compound  case  theory  remark  rising-edge energy at 0.25 Mb in the O K-edge absorption spectrum [eV]  intensity-weighted mean energy of the O K-edge absorption (528–548 eV) [eV]  energy position of peak 1 of 2 in the O K-edge X-ray absorption near-edge structure [eV]  hν at the 2nd of 2 O K-edge absorption maxima [eV]
amorphous InGaZnO4 of low density (5.24 g/cm³)  O atom (neighbours Ga at 1.80 Å (which has 4 O), Zn at 1.92 Å (4 O), Zn at 1.94 Å (2 O); 2.68 Å from the defect) at an O vacancy (charge 0; the missing O was bonded to 1 Ga and 2 Zn; nearest metals Zn at 1.4 Å, Zn at 1.6 Å, Ga at 1.6 Å, Zn at 3.5 Å and Ga at 3.6 Å), 1 eV broadening, energy scale calibrated to ZnO's measured peak  r2SCAN with a full core hole  such values missed their lab check; a learned potential made the glass  531.97  538.53  534.1  536.4